DFT results

* C5 Si4 Sn1 (space group Cm, No. 8), uniaxial ε_[010] = +1%, ε⊥ = 0: PET-OMAD-S (machine-learned potential) strain energy 1.410 meV atom⁻¹, stress along the uniaxial loading direction (positive for tension) 3.972 GPa
* Hf4 Pt1 S8 Se1 Te1, isolated sheet, in-plane strain: +0.75%, biaxial: GGA-PBE strain energy 1.056 meV atom⁻¹, average in-plane stress σ2D (+ tensile, − compressive) 0.578 N/m
* MoZrSe4 (space group P-6m2), -2% biaxial strain in the (0001) plane: GFN1-xTB (tight binding) (remark: doubtful: it relaxed to a cell whose proportions differ from the given one's by over 8%) strain energy 8.359 meV atom⁻¹, mean biaxial stress (tension positive) -3.156 GPa
* SbTe4 (space group P4/mcc), -0.75% biaxial strain in the (001) plane: PET-OMat-S (machine-learned potential) strain energy 1.122 meV atom⁻¹, mean biaxial stress (tension positive) -0.732 GPa
* Al3 In1 O6 (space group Cm, No. 8), under biaxial strain of +1.6% in the (001) plane, other dimensions fixed: GGA-PBEsol strain energy 3.883 meV atom⁻¹, mean biaxial stress (tension positive) 4.133 GPa
* Al2 In1 N5 Sc2 (space group R3̄m, No. 166), +1% [0001] uniaxial strain: GGA-PBE strain energy 1.375 meV atom⁻¹, stress along the uniaxial loading direction (positive for tension) 4.111 GPa
* germanium monosulfide (space group R3m, No. 160), under biaxial strain of +1.5% in the (0001) plane, other dimensions fixed: LDA strain energy 4.093 meV atom⁻¹, mean biaxial stress (tension positive) 2.386 GPa
* Mg1 N4 Si2 Zn1 (space group P2₁, No. 4), -4.5% [001] uniaxial strain: GGA-PBE strain energy 18.27 meV atom⁻¹, stress along the uniaxial loading direction (positive for tension) -12.20 GPa